First-principles data

Formula	System	Theory	Remark	²⁹Si isotropic hyperfine coupling constant [MHz]	Axial spin-dipolar term b of the ²⁹Si A-tensor (A∥ = a_iso + 2b) [MHz]
Si	interstitial vanadium, charge 0, spin 5/2, about Td symmetry, nucleus: Si with 4 Si at 2.35 to 2.40 Å and 1 V at 2.72 Å, 2.72 Å from the atom with the most spin, mean of 6 alike	PBEsol on HSE06 geometries	the ground state is unsure; rough, as it's sensitive to the k-mesh; the isotropic part lacks core polarization	1.37	-1.68